Simulation summary

rev-vdW-DF2 gives N2H4 adsorbed on F-precovered Rh(111) with 11.9 F atoms per nm² (1.01 nm² cell) a minimum bond length from adsorbed-species nitrogen to surface rhodium of 2.09 Å, a longest intra-adsorbate N-H bond length of 1.04 Å and a d(N–N) in the adsorbate of 1.44 Å.